Crystal, Symmetry, System, Functional, Remark, Result
SrCu₄As₂, R3̄m, r²SCAN geometry, r²SCAN+SOC, -, "ballistic-limit conductance per cross-sectional area, current crossing the (0001) plane 0.197 ×10¹⁵ S/m²; ballistic-limit conductance per cross-sectional area, current crossing the (101̄0) plane 0.246 ×10¹⁵ S/m²; ballistic-limit conductance per cross-sectional area, current crossing the (112̄0) plane 0.240 ×10¹⁵ S/m²; ballistic-limit conductance per cross-sectional area, current crossing the (101̄1) plane 0.250 ×10¹⁵ S/m²"
ε-Cu₃Sn, Pmmn, a < b setting, DFT (r2SCAN), not checked against measurements, "ballistic-limit conductance per cross-sectional area, current crossing the (001) plane 0.735 ×10¹⁵ S/m²; ballistic-limit conductance per cross-sectional area, current crossing the (100) plane 0.746 ×10¹⁵ S/m²; ballistic-limit conductance per cross-sectional area, current crossing the (010) plane 0.802 ×10¹⁵ S/m²; ballistic-limit conductance per cross-sectional area, current crossing the (110) plane 0.796 ×10¹⁵ S/m²; ballistic-limit conductance per cross-sectional area, current crossing the (101) plane 0.784 ×10¹⁵ S/m²; ballistic-limit conductance per cross-sectional area, current crossing the (011) plane 0.759 ×10¹⁵ S/m²"